DFT results

With revTPSS, we obtain for tetragonal Al1 Co2 Ni1 in P4/mmm (at 12 GPa) a net spin moment of 0.71 μ_B/atom.
With HSE06, we obtain for TiSiO4 in C2221 a V/N of 20.3 A^3/atom.
With LDA, we obtain for orthorhombic C1 Ge3 Pb1 Si3 in Pmm2 a V/N of 20.1 A^3/atom.
Calculations on GaSbSeTe2 in C2/m with r2SCAN+D3(BJ) yield a formation enthalpy of -0.28 eV atom⁻¹.
With HSE06, we obtain for rhombohedral At2 K1 Na1 Se6 in R3 a V/N of 43.0 A^3/atom.
With optB86b-vdW, we obtain for tetragonal Nb1 Si1 Zn2 in P4/mmm a near-Fermi-level density of states (DOS, window half-width ≈ 0.2 eV) of 0.526 states/eV per atom and a mean magnitude of the group velocity on the Fermi surface of 5.129 10⁵ m/s.
With PET-OMAD-S (machine-learned potential), we obtain for tetragonal Hg1 Pb1 S2 in P-4m2 (remark: doubtful: the cell is unstable against strain in DFT) a C11 of 61.68 GPa, a C12 of 39.77 GPa, a C13 of 40.46 GPa, a C33 of 57.03 GPa and a C44 of -49.32 GPa.
Calculations on TiW in Fd-3m with PET-OMAD-S (machine-learned potential) yield a lowest zone-center optical phonon frequency (negative if imaginary) of 141.3 cm^-1.
With PBEsol, we obtain for tetragonal Ca1 Rh1 Zn5 in P4/mmm a lowest zone-center optical phonon frequency (negative if imaginary) of -36.24 cm^-1.
Calculations on tetragonal Pr1 Ru1 Si1 in P4/nmm with PBEsol+DMFT yield a largest lasting magnetic moment of any d shell in the paramagnetic regime of 0.000 μ_B, a max. d-shell μ_inst of 1.450 μ_B and a quasiparticle mass renormalisation of 1.046.
Calculations on BaSrCo3O5 in Amm2 with PBEsol yield a V/N of 13.4 A^3/atom.
With GW (G0W0 from r2SCAN), we obtain for OsHCl6 in C2/m (at 2 GPa) a theoretical band gap of 1.72 eV.
Calculations on trigonal Al2 Ga1 N4 Sc1 in P3m1 (uniaxial strain ∥ [0001]: -0.5%) with r²SCAN (remark: without LO-TO splitting) yield a highest phonon wavenumber at q = 0 (without LO–TO splitting) of 788 cm^-1.
Calculations on Mg2HgZn3Te6 in P3m1 with PBEsol (remark: doubtful) yield an average high-frequency dielectric constant of 8.652, a directionally averaged lattice thermal conductivity κ_L at 300 K of 2.644 W m⁻¹ K⁻¹, a lattice thermal conductivity perpendicular to the c axis at 300 K of 3.274 W m⁻¹ K⁻¹, a κ_L,c(300 K) of 1.383 W m⁻¹ K⁻¹, an orientation-averaged phonon thermal conductivity at 300 K for isotopically pure material of 2.699 W m⁻¹ K⁻¹ and a static refractive index n(0) averaged over directions of 2.942.
Calculations on tetragonal Bi2 Fe1 in I4/mcm with r²SCAN yield a bulk modulus of 67 GPa.
Calculations on trigonal Ir2 Ni1 Si6 in P-3m1 with rSCAN yield a V/N of 14.6 A^3/atom.